Calculated properties

CaSnN2 [No. 166], (10-14) surface plane | r2SCAN | ionization potential: 4.01 eV
NaNbN2 [R-3m], (10-14) surface | r2SCAN | ionization potential: 4.14 eV
Na4CdOF4 [No. 129], (001) surface plane | r2SCAN | ionization potential: 3.81 eV
ordered Mg3Sb1.5P0.5 [No. 206], (111) surface plane | r2SCAN+rVV10 | ionization potential: 4.48 eV
chalcopyrite ZnGeSb2 [I-42d], (110) surface | r2SCAN | ionization potential: 4.74 eV
FeO2 [No. 136], (110) surface plane | r2SCAN | ionization potential: 7.61 eV
Ba3Mn2As2Te2 [No. 139], (107) surface plane | r2SCAN | ionization potential: 3.66 eV
CO2 [No. 205], (111) surface plane | r2SCAN+rVV10 | ionization potential: 9.23 eV